Computed values

r2SCAN+rVV10 gives PbAg2SiSTe3 [Cm, no. 8] an effective mass of electrons of 0.46 m₀. HSE06 hybrid DFT predicts that Al2BNP2 [Cm, no. 8] (using the Ga2BNP2 cell parameters) has a theoretical energy band gap of 1.1 eV. r2SCAN meta-GGA predicts that Ag3SO4F [P-43m, no. 215] has a mean atomic volume of 14 Å^3/atom. DFT (PBEsol) predicts that ZrNbGa2Sb2 [P4mm, no. 99] has a theoretical energy band gap of 0.0 eV. DFT-LDA gives ilmenite-type CaSnO3 (uniaxially strained by -3% along [11-20]) a strain energy Es of 6.277 meV per atom and a σ_uniaxial (tensile > 0) of -4.938 GPa. PBEsol+SOC gives Pb2GeTe2F2 [P-4m2, no. 115] (remark: without LO-TO splitting) a top zone-centre optical mode of 212 1/cm. HSE06 hybrid DFT gives NbWV2Si4 [Pmm2] (on the lattice of NbWTi2Si4) an electronic DOS in a window of about ±0.2 eV centered on the Fermi energy of 0.480 states/eV per atom. PBEsol+SOC predicts that In2MnZnF6 [Fm-3m] (remark: doubtful) has an orientationally averaged effective hole mass (harmonic average) of 2.000 m₀. PET-OMat-S (machine-learned potential) gives BeHg2S3 [Imm2, no. 44] a bulk modulus B of 59 GPa. PET-MAD-S 1.6 (machine-learned potential) gives ordered Cs0.5Rb0.5VN2 [F-43m, no. 216] an E_form of -1.0 eV atom⁻¹. PET-OMat-S (machine-learned potential) gives ordered Ga0.6In0.4Bi [I-4m2, no. 119] a lowest zone-center optical phonon frequency (negative if imaginary) of 17.13 1/cm. SevenNet-0 (machine-learned potential) predicts that ordered PbSi0.25Ge0.75 [P3m1, no. 156] has a mean atomic volume of 34 Å^3/atom. BEEF-vdW predicts that Mo2RhNi [Pmmm] has an electronic DOS in a window of about ±0.2 eV centered on the Fermi energy of 0.822 states/eV per atom and a mean magnitude of the group velocity on the Fermi surface of 3.423 10⁵ m/s. HSE06 hybrid DFT predicts that CaZn2Al [R-3m, no. 166] (remark: doubtful: it includes the strain energy of another functional's geometry) has an E_form of -0.2 eV atom⁻¹. DFT (PBEsol) predicts that VPdGeSi [Pmn21, no. 31] has an elastic Debye temperature θD of 386.8 K. HSE06 hybrid DFT predicts that SrMgAl [P4/nmm, no. 129] has a mean atomic volume of 30 Å^3/atom. HSE06 hybrid DFT gives CaZr2Ni2 [I4/mmm, no. 139] (remark: without LO-TO splitting) a top zone-centre optical mode of 248 1/cm. AM05 gives LuScV2O8 [I-4m2] an orientationally averaged effective hole mass (harmonic average) of 5.176 m₀ and a ScVO4–LuVO4 mixing energy (I41/amd endmembers as reference) of 7.245 meV per atom. HISS predicts that MgRh2NiC [P4/mmm, no. 123] (under biaxial strain of -0.8% in the (110) plane) has a lowest zone-center optical phonon frequency (negative if imaginary) of 126.6 1/cm. DFT (PBEsol) gives TiNbSn2As2 [P4mm] (remark: without LO-TO splitting) a top zone-centre optical mode of 282 1/cm. r2SCAN meta-GGA gives V3GaO8 [Cm, no. 8] (uniaxially strained by -2.4% along [010]) a maximum local spin moment of 0.753 Bohr magnetons, a strain energy Es of 4.861 meV per atom and a σ_uniaxial (tensile > 0) of -5.826 GPa. HSE06 hybrid DFT gives ordered Cs0.5Na0.5MgAs0.25P0.75 [I4mm, no. 107] (remark: doubtful: it includes the strain energy of another functional's geometry) a CsNaMg2P2–CsNaMg2As2 mixing energy (P4mm endmembers as reference) of -4.525 meV per atom. DFT (PBEsol) gives Al4NAs2Sb [I-4] a lowest zone-center optical phonon frequency (negative if imaginary) of 95.02 1/cm. HSE06 hybrid DFT gives Ca2RuIrGaSi [Pmm2, no. 25] (+6.75% [010]/[100] shear strain) (remark: without LO-TO splitting) a top zone-centre optical mode of 371 1/cm.